Simulation summary

α-cristobalite SiO2(101) surface with 4.9 single silanol groups per nm², gain peak (mostly the antisymmetric C-H stretch of CH3 bonded to Al) in the infrared difference spectrum (after less before, reacting groups only, field normal to the surface, 20 cm-1 line width) of the step O-SiMe3* + AlMe3 → O-AlMe2* + SiMe4 (earlier: SiMe3(NMe2) binds at O-H and loses NMe2 as HNMe2), A_cell = 1.6 nm²
functional: r2SCAN+rVV10
remark: not checked against measurements; the product may have lower forms
gain in integrated IR intensity per cell, taken as that of one line of matching height: 22 km/mol

Ru(0001) with no preadsorbed species, gain peak (mostly the C-H stretch of CH3 bonded to N; the 3rd highest in wavenumber of 4 such) in the infrared difference spectrum (after less before, reacting groups only, field normal to the surface, 20 cm-1 line width) of the step Ta(NMe2)5 → Ta(NMe2)4* + NMe2*, A_cell = 1.0 nm²
functional: r2SCAN+rVV10
remark: not checked against measurements; the product may have lower forms
gain in integrated IR intensity per cell, taken as that of one line of matching height: 34 km/mol

H/Si(110) (H-capped everywhere but the reacting site), gain peak (mostly the antisymmetric stretch of H bonded to B and Ge) in the infrared difference spectrum (after less before, reacting groups only, field normal to the surface, 20 cm-1 line width) of the step B2H6(g) → BH3* + BH3(g) (at two bonded surface atoms (bare Ge and bare Ge)), A_cell = 1.3 nm²
functional: r2SCAN+rVV10
remark: not checked against measurements; the product may have lower forms
gain in integrated IR intensity per cell, taken as that of one line of matching height: 22 km/mol